Calculated properties

180° domain wall on (010) in ferroelectric orthorhombic Pca2_1 HfO2 with La substituted for Hf at the wall, in-register polar layers, tetragonal pattern unchanged, biaxial strain +1% normal to the polar axis, defect charge -1, non-polar parent-cell position (0, 0, 0), 1 defect/53 Å² of wall, oxygen not leaving its cation tetrahedron as the wall moves by HSE06 on r2SCAN+rVV10 geometries (remark: not checked against measurements) => barrier for the same area of wall without the defect 0.318 eV
vacancy of O at the head-to-tail 90° domain wall on (011) in polar orthorhombic (Pca21) Hf0.5Zr0.5O2, a twin that exchanges b and c, by the operation (a,c,b), cations ordered in planes that alternate along a, charge 0, defect at (0.25, 0.75, 0.75) of the non-polar parent's cell, 3-fold O site, one defect per 75 Å² of wall, wall moving with oxygen staying in its cation tetrahedron by HSE06 on r2SCAN+rVV10 geometries (remark: not checked against measurements) => barrier for the same area of wall without the defect 0.041 eV
substitutional Pb on the Ba site at the 180° domain wall lying in the (100) plane of tetragonal BaTiO3, coherently strained on SrTiO3, defect in the 0 charge state at (0, 0, 0) of the non-polar reference cell, areal defect density on the wall 1/65 Å⁻², flat-wall migration by r2SCAN+rVV10 (remark: not checked against measurements) => barrier for the same area of wall without the defect 0.321 eV
Mg_Ga at the 180° (11-20) domain wall in wurtzite GaN, armchair inversion domain wall, charge state q = -1, areal defect density 1/(114 Å²), flat-wall motion by PBEsol on r2SCAN+rVV10 geometries (remark: not checked against measurements) => barrier for the same area of wall without the defect 2.176 eV
substitutional Sc on the Ti site at the 180° domain wall lying in the (100) plane of tetragonal BaTiO3, coherently strained on SrTiO3, defect in the -1 charge state at (0.5, 0.5, 0.5) of the non-polar reference cell, areal defect density on the wall 1/65 Å⁻², flat-wall migration by HSE06 on r2SCAN+rVV10 geometries (remark: not checked against measurements; may not be converged with the cell's length) => barrier for the same area of wall without the defect 0.435 eV
Ba_Al at the 180° (11-20) domain wall in wurtzite AlN, armchair inversion domain wall, charge state q = -1, areal defect density 1/(107 Å²), flat-wall motion by r2SCAN on r2SCAN+rVV10 geometries (remark: not checked against measurements) => barrier for the same area of wall without the defect 2.048 eV
180° domain wall on (010) in ferroelectric orthorhombic Pca2_1 HfO2 with Al substituted for Hf at the wall, in-register polar layers, tetragonal pattern unchanged, biaxial strain -1% normal to the polar axis, defect charge -1, non-polar parent-cell position (0, 0, 0), 1 defect/53 Å² of wall, oxygen not leaving its cation tetrahedron as the wall moves by PBEsol on r2SCAN+rVV10 geometries (remark: not checked against measurements) => barrier for the same area of wall without the defect 0.182 eV
substitutional Mg on the Ti site at the 180° domain wall lying in the (100) plane of tetragonal BaTiO3, coherently strained on SrTiO3, defect in the -2 charge state at (0.5, 0.5, 0.5) of the non-polar reference cell, areal defect density on the wall 1/65 Å⁻², flat-wall migration by r2SCAN+rVV10 (remark: not checked against measurements) => barrier for the same area of wall without the defect 0.321 eV
180° domain wall on (11-20) in wurtzite-type GaN containing a N vacancy, armchair inversion domain wall, charge state q = +1, areal defect density 1/(114 Å²), flat-wall motion by PBEsol on r2SCAN+rVV10 geometries (remark: not checked against measurements) => barrier for the same area of wall without the defect 2.176 eV